Simulation summary

| formula | symmetry | system | functional | result |
|---|---|---|---|---|
| Sn2SSe | Pmn2_1 | +2% biaxial strain in the (010) plane | DFT-LDA | energy relative to the unstrained cell 5.238 meV/atom; mean in-plane stress, positive in tension 1.622 GPa |
| Ba2CaWS6 | I4/m | -3% biaxial strain in the (001) plane | DFT (PBEsol) | energy relative to the unstrained cell 14.75 meV/atom; mean in-plane stress, positive in tension -3.401 GPa |
| Ru3Ni | Pmmm | -1% biaxial strain in the (001) plane | MACE-MPA-0 (machine-learned potential) | energy relative to the unstrained cell 4.652 meV/atom; mean in-plane stress, positive in tension -5.694 GPa |
| Li7TaO6 | R3 | -1% uniaxial strain along [0001] | DFT-LDA | energy relative to the unstrained cell 0.533 meV/atom; uniaxial stress, positive in tension -1.595 GPa |